Computed values

formula & space group & case & theory & remark & average distance from La to its 14 nearest neighbors [Å] \\
\hline
LaYFe2C4 & P1 & 2 + 2 superlattice & PBEsol & doubtful & 2.837 \\